{"formula": "SnSi7C8", "sg": "Cm", "case": "+4.5% shear strain between [001] and [010]", "xc": "GFN1-xTB (tight binding)", "me* [m0]": 0.57}
{"formula": "ordered Mg0.75Zn0.25O", "sg": "Pm-3m, No. 221", "case": "-3% uniaxial strain along [111]", "xc": "PBE", "me* [m0]": 0.27}
{"formula": "ordered Sr0.5Ca0.5HfO3", "sg": "I-42m, No. 121", "case": "-3.6% biaxial strain in the (001) plane, other dimensions held", "xc": "PBEsol", "me* [m0]": 0.96}
{"formula": "ordered Sn0.25Ge0.25Si0.5O2", "sg": "Imm2, No. 44", "xc": "r2SCAN", "me* [m0]": 0.33}
{"formula": "Tl2CO3", "sg": "C2/m, No. 12", "xc": "mBJ", "remark": "doubtful", "me* [m0]": 0.55}
{"formula": "ordered Sc0.5In0.5N", "sg": "Cm, No. 8", "xc": "PBEsol", "remark": "doubtful", "me* [m0]": 0.33}
{"formula": "HfPtS4", "sg": "P2/m, No. 10", "case": "-0.75% biaxial strain in the (100) plane", "xc": "rev-vdW-DF2", "me* [m0]": 0.41}
{"formula": "La2TaSbO8", "sg": "Cm, No. 8", "case": "+2% biaxial strain in the (010) plane, other dimensions held", "xc": "r2SCAN", "me* [m0]": 1.42}
{"formula": "BaSr2Hf3O9", "sg": "P-3m1, No. 164", "xc": "PBE", "me* [m0]": 0.48}
{"formula": "GeSi3", "sg": "P3m1", "case": "+2.4% biaxial strain in the (0001) plane", "xc": "PW91", "remark": "doubtful: the gap is so narrow that the bands may be inverted", "me* [m0]": 0.12}
{"formula": "K2PO3F", "sg": "Pnma, No. 62", "case": "+2.4% uniaxial strain along [100]", "xc": "r2SCAN", "me* [m0]": 0.53}
{"formula": "tetragonal BaO2", "sg": "I4/mmm, No. 139", "xc": "PBEsol", "me* [m0]": 0.56}